Computed values

When CH3CHI on Ir(111) with 1.9 hfac nm⁻² preadsorbed (1.61 nm² cell, hfac: hexafluoroacetylacetonate) is calculated with rev-vdW-DF2 (remark: this method missed its lab check on clean surfaces), the E_form (ref. CH4(g), HI(g), H2(g)) is 0.61 eV.